Q: What does PBEsol give for a Sr5N2S2(010) slab [C2/m, No. 12] (4.9 Å film)?
A: The avg. NN distance r_NN is 2.559 angstrom, the film thickness measured between the outermost atomic centers is 3.018 angstrom and the shortest interatomic contact is 2.414 angstrom.

Q: What does PBEsol give for a PtCr(101) slab [P4/mmm, No. 123] (13.0 Å film) (remark: not the ground state; doubtful: the cells may be in different spin or electronic states, so their differences needn't come from the stated change)?
A: The avg. NN distance r_NN is 2.545 angstrom and the shortest interatomic contact is 2.389 angstrom.

Q: What does PBEsol give for a slab model of the (101) surface of WSi (about 11 Å thick, with Ge for the outermost Si)?
A: The avg. NN distance r_NN is 2.564 angstrom, the separation of the outermost nuclei along the surface normal is 10.37 angstrom and the minimum distance d_min from a substitution site to any atom in the rest of the slab is 2.623 angstrom.

Q: What does r2SCAN give for the (101) surface of Pt2Ni3 [I4/mmm] (7.9 Å film)?
A: The avg. NN distance r_NN is 2.422 angstrom, the film thickness measured between the outermost atomic centers is 6.998 angstrom and the shortest interatomic contact is 2.334 angstrom.

Task: estimate the r2SCAN result for an AlZnRhIr(110) slab [F-43m, No. 216] (10.5 Å film).
Answer: avg. NN distance r_NN 2.552 angstrom, film thickness measured between the outermost atomic centers 8.731 angstrom and shortest interatomic contact 2.506 angstrom

Task: estimate the HSE06 result for a (110) slab of Sr2SiO4 (strontium orthosilicate) [P21/m, No. 11] (7.7 Å film).
Answer: avg. NN distance r_NN 1.870 angstrom, film thickness measured between the outermost atomic centers 7.301 angstrom and shortest interatomic contact 1.616 angstrom

Task: estimate the r2SCAN result for an InRuSc2(110) slab [P4/mmm, No. 123] (6.9 Å film).
Answer: avg. NN distance r_NN 2.815 angstrom, film thickness measured between the outermost atomic centers 4.914 angstrom and shortest interatomic contact 2.630 angstrom

Q: What does PBEsol give for an IrFe5(100) slab [Cmmm, No. 65] (4.0 Å film)?
A: The avg. NN distance r_NN is 2.416 angstrom, the film thickness measured between the outermost atomic centers is 2.040 angstrom and the shortest interatomic contact is 2.397 angstrom.

Q: What does PBEsol give for an AlSr(10-10) slab [P63/mmc, No. 194] (3.9 Å film)?
A: The avg. NN distance r_NN is 2.877 angstrom, the film thickness measured between the outermost atomic centers is 3.921 angstrom and the shortest interatomic contact is 2.543 angstrom.

Task: estimate the r2SCAN+rVV10 result for a 2D form of Pd2FeO6 [P-31m, No. 162] (2 layers).
Answer: avg. NN distance r_NN 1.962 angstrom, separation of the outermost nuclei along the surface normal 6.069 angstrom and average interlayer distance d 4.146 angstrom

Q: What does r2SCAN give for a (11-20) slab of PbSnO3 (lead metastannate) [R-3, No. 148] (5.5 Å film)?
A: The avg. NN distance r_NN is 2.083 angstrom, the film thickness measured between the outermost atomic centers is 4.564 angstrom and the shortest interatomic contact is 2.002 angstrom.

Q: What does HSE06 give for the (100) surface of Cs2OsO2Cl4 [I4/mmm] (7.2 Å film)?
A: The avg. NN distance r_NN is 2.345 angstrom, the film thickness measured between the outermost atomic centers is 6.547 angstrom and the shortest interatomic contact is 1.719 angstrom.